Computed values

When HfCp(NMe2)3 adsorbed on Ge(100)-(2×1), with one OH and one H on each dimer, and every OH on the same side of the row (coverage 0.78 per nm², reacted: HfC11H24N3 (with H from the surface, on O)) is calculated with HSE06-D3//r²SCAN+rVV10 (remark: not checked against measurements; other products may be lower), the energy of reactive adsorption from the gas phase, negative for exothermic adsorption is -2.32 eV.

When adsorbed O2 on β-Si3N4(10-10) with surface densities of 4.5 nm⁻² NH2 and 4.5 nm⁻² NH (coverage 0.76 per nm², reacted: split into O (on Si) and NOH2 (with NH2 from the surface, unbound), 1 O-O bond opened) is calculated with ωB97M-V//r²SCAN+rVV10 (remark: not checked against measurements; other products may be lower), the energy of reactive adsorption from the gas phase, negative for exothermic adsorption is 0.24 eV.

We ran rev-vdW-DF2//r²SCAN+rVV10 on MoO2Cl2 on fluorinated rutile GeO2(110) (5.6 terminal F and 5.6 bridging F per nm²) (coverage 0.93 per nm², reacted: MoO2FCl2 (with F from the surface, on Ge)) (remark: not checked against measurements; depends on the slab's thickness; other products may be lower) and found that its energy of reactive adsorption from the gas phase, negative for exothermic adsorption is -0.44 eV.

We ran r²SCAN+rVV10 on hexafluorobutadiene adsorbed on bare bixbyite Y2O3(111) (coverage 0.52 per nm², reacted: split into 2 × F (on Y) and C4F4 (on O and Y), 2 C-F bonds opened) (remark: not checked against measurements; other products may be lower) and found that its energy of reactive adsorption from the gas phase, negative for exothermic adsorption is -6.63 eV.

When trifluoroacetylacetone (enol) adsorbed on Si(111), with one H on each top Si atom (coverage 0.87 per nm², reacted: C5H6O2F3 (with H from the surface, on Si), 1 O-H bond opened and 1 O-H bond formed) is calculated with HSE06-D3//r²SCAN+rVV10 (remark: not checked against measurements; other products may be lower), the energy of reactive adsorption from the gas phase, negative for exothermic adsorption is -1.49 eV.

When HNMe2 adsorbed on α-quartz SiO2(10-10) with 7.6 vicinal silanols per nm² (coverage 0.76 per nm², reacted: C2H8N (with H from the surface, unbound)) is calculated with rev-vdW-DF2//r²SCAN+rVV10 (remark: the same calculation in r2SCAN+rVV10 missed its lab check; other products may be lower), the energy of reactive adsorption from the gas phase, negative for exothermic adsorption is -1.02 eV.

When B2H6/Cu2O(111), clean surface (coverage 0.81 per nm², reacted: 1 of its B on 1 Cu, 1 of its B on 1 O, 2 of its H on 1 Cu, rearranged, and in the adsorbate 1 B-H bond opened) is calculated with rev-vdW-DF2//r²SCAN+rVV10 (remark: not checked against measurements; other products may be lower), the energy of reactive adsorption from the gas phase, negative for exothermic adsorption is -1.24 eV.

When NF3/GaN(10-10), clean surface (coverage 1.01 per nm², reacted: split into N2 (with N from the surface, on Ga) and 3 × F (on Ga), 3 F-N bonds opened) is calculated with rev-vdW-DF2//r²SCAN+rVV10 (remark: not checked against measurements; other products may be lower), the energy of reactive adsorption from the gas phase, negative for exothermic adsorption is -9.17 eV.

When HBr adsorbed on bare TiC(100) (coverage 0.82 per nm², reacted: split into Br (on Ti) and H (on C), 1 Br-H bond opened) is calculated with rev-vdW-DF2 (remark: the same calculation in r2SCAN+rVV10 missed its lab check; other products may be lower), the energy of reactive adsorption from the gas phase, negative for exothermic adsorption is -1.53 eV.

We ran rev-vdW-DF2//r²SCAN+rVV10 on Zr(NEtMe)4 adsorbed on hydroxylated rutile SnO2(110), with 4.7 terminal OH and 4.7 bridging OH per nm² (coverage 0.58 per nm², reacted: ZrC12H33N4 (with H from the surface, on O)) (remark: not checked against measurements; depends on the slab's thickness; other products may be lower) and found that its energy of reactive adsorption from the gas phase, negative for exothermic adsorption is -1.93 eV.

When TaCl5 on the bare In2O3(111) surface, bixbyite structure (coverage 0.56 per nm², reacted: split into TaCl4 (on In and O) and Cl (on In), 1 Ta-Cl bond opened) is calculated with r²SCAN+rVV10 (remark: not checked against measurements; other products may be lower), the energy of reactive adsorption from the gas phase, negative for exothermic adsorption is -3.84 eV.

When NF3 adsorbed on bare Pd(111) (coverage 0.95 per nm², reacted: split into NF2 (on Pd) and F (on Pd), 1 F-N bond opened) is calculated with r²SCAN+rVV10 (remark: this method missed its lab check; other products may be lower), the energy of reactive adsorption from the gas phase, negative for exothermic adsorption is -1.91 eV.

We ran RPBE-D3//r²SCAN+rVV10 on CO on InP(100) (2×2) with P dimers each bearing a single H (coverage 0.72 per nm², reacted: its C on 2 P, inserted into a surface bond, and in the surface 1 P-P bond opened) (remark: not checked against measurements; other products may be lower) and found that its energy of reactive adsorption from the gas phase, negative for exothermic adsorption is -0.24 eV.

We ran r²SCAN+rVV10 on HBr on a (2×2)-O overlayer at fcc hollows on Pt(111), θ_O = 1/4 ML (coverage 0.94 per nm², reacted: split into Br (on Pt) and H (on O), 1 Br-H bond opened) (remark: not checked against measurements; other products may be lower) and found that its energy of reactive adsorption from the gas phase, negative for exothermic adsorption is -1.32 eV.

When NH2/a-Ta2O5 with 4.7 surface OH groups per nm² (coverage 0.79 per nm², reacted: NH4 (with H2 from the surface, unbound)) is calculated with HSE06-D3//r²SCAN+rVV10 (remark: not checked against measurements; one small patch, and a learned potential made the glass; the surface is metastable, as it has a lower form; other products may be lower), the energy of reactive adsorption from the gas phase, negative for exothermic adsorption is -0.81 eV.